Computed values

compound; symmetry; system; functional; remark; result
Ga₃Mg; Pm3̄m, No. 221; -; DFT-LDA; doubtful; average Fermi velocity 12.32 10⁵ m/s
MoN₂Zr; P6̄m2, No. 187; -; GW (G0W0 from PBE); doubtful; average Fermi velocity 2.218 10⁵ m/s
BiIn; P4/nmm, No. 129; (100) plane strained biaxially by -3.6%; DFT (PBEsol); doubtful; "average Fermi velocity 6.605 10⁵ m/s; total energy per atom referenced to zero strain 11.18 meV atom⁻¹"
Pd₃Ru; Pm3̄m, No. 221; -; DFT (r2SCAN); doubtful; average Fermi velocity 3.453 10⁵ m/s
FeNi; Pm3̄m, No. 221; -; DFT-LDA; doubtful; average Fermi velocity 2.370 10⁵ m/s
BaNi₂Si; R3m, No. 160; -; HISS; doubtful; average Fermi velocity 4.789 10⁵ m/s
CdPd₃; Pm3̄m, No. 221; -; WC; doubtful; average Fermi velocity 3.436 10⁵ m/s
Ag₂AuSn; P3m1, No. 156; same cell size and shape as Ag₂CuSn; DFT (r2SCAN); doubtful; average Fermi velocity 9.924 10⁵ m/s
HfPdHg2; P4/mmm; -; AM05; doubtful; average Fermi velocity 4.350 10⁵ m/s
L12 Rh₃Ti; -; (110) plane strained biaxially by +2.4%; DFT-LDA; -; average Fermi velocity 3.743 10⁵ m/s
PdCu2Si; Amm2; -; DFT (r2SCAN); doubtful; average Fermi velocity 7.127 10⁵ m/s
L12 AgPt₃; Pm3̄m, No. 221; +1% uniaxial deformation along [110]; vdW-DF3-opt2; -; "average Fermi velocity 4.201 10⁵ m/s; total energy per atom referenced to zero strain 0.794 meV atom⁻¹; uniaxial tensile stress (negative in compression) 1.618 GPa"
IrTi; Pm3̄m, No. 221; external pressure of 8 GPa; DFT (PBEsol); doubtful; average Fermi velocity 3.024 10⁵ m/s
IrRe₃; Pm3̄m, No. 221; same cell size and shape as Mn₃Ir; DFT (r2SCAN); -; "average Fermi velocity 5.569 10⁵ m/s; isotropic shear modulus μ (Hill approximation) 194.4 GPa; polycrystalline Young's modulus (Hill) 489.1 GPa; elastic stiffness constant C11 509.6 GPa; elastic stiffness constant C44 255.2 GPa; ν_H 0.258"
SnTi₃; Pm3̄m, No. 221; (001) plane strained biaxially by +1.6%; HSE12s; -; "average Fermi velocity 2.300 10⁵ m/s; total energy per atom referenced to zero strain 3.295 meV atom⁻¹; average of the two in-plane principal stresses (tension taken as positive) 2.012 GPa"
PbSe; Pm3̄m, No. 221; external pressure of 2 GPa; DFT-LDA; -; average Fermi velocity 5.980 10⁵ m/s
CdSb2; P-3m1; -; hybrid DFT (HSE06); doubtful; average Fermi velocity 9.319 10⁵ m/s
Al₂TlZr; P4/mmm, No. 123; -; DFT (r2SCAN); doubtful; average Fermi velocity 6.168 10⁵ m/s
MoRu₂Ti; P4/mmm, No. 123; -; AM05; -; average Fermi velocity 4.212 10⁵ m/s
FeMnNiPt; Pmmm, No. 47; -; vdW-DF2; doubtful; average Fermi velocity 2.814 10⁵ m/s
BiIn₂S; R3̄m, No. 166; -; rMS-RPBEl; doubtful; average Fermi velocity 7.444 10⁵ m/s
PdSc₂Zr; P4/mmm, No. 123; (001) plane strained biaxially by +1%; optB86b-vdW; -; average Fermi velocity 2.956 10⁵ m/s
Cu3Au-type Cu₃Pt; -; (110) plane strained biaxially by -1%; vdW-DF; doubtful; average Fermi velocity 5.933 10⁵ m/s
CoIr₂Zr; P4/mmm, No. 123; (100) plane strained biaxially by -1.2%; DFT-LDA; -; "average Fermi velocity 3.825 10⁵ m/s; total energy per atom referenced to zero strain 5.513 meV atom⁻¹; average of the two in-plane principal stresses (tension taken as positive) -5.362 GPa"
YAgCuSn; F-43m; on the lattice of YAgCuPb; DFT (PBEsol); doubtful; average Fermi velocity 8.367 10⁵ m/s
HgTe; P6₃/mmc, No. 194; -; DFT (PBEsol); doubtful; average Fermi velocity 3.300 10⁵ m/s
rock salt CW; -; same cell size and shape as TaC; DFT (r2SCAN); doubtful; average Fermi velocity 7.086 10⁵ m/s
L21 Fe₂GaTi; -; (001) plane strained biaxially by +1.5%; AM05; -; "average Fermi velocity 1.750 10⁵ m/s; electron spin polarization in an energy window around E_F -76.79 %; maximum local spin moment 0.675 μ_B"
D022 NbPd3; I4/mmm; -2.4% biaxial strain in the (001) plane; SCAN; -; "average Fermi velocity 4.873 10⁵ m/s; total energy per atom referenced to zero strain 19.15 meV atom⁻¹; average of the two in-plane principal stresses (tension taken as positive) -8.824 GPa"
hexagonal NiS; -; (0001) in-plane biaxial strain of -2.25%, no out-of-plane cell relaxation; DFT (PBEsol); doubtful; average Fermi velocity 3.712 10⁵ m/s
VMnAl2; P4/mmm; -; DFT-LDA; doubtful; average Fermi velocity 3.069 10⁵ m/s
Ca₂Rh; I4/mmm, No. 139; -; HISS; doubtful; average Fermi velocity 8.811 10⁵ m/s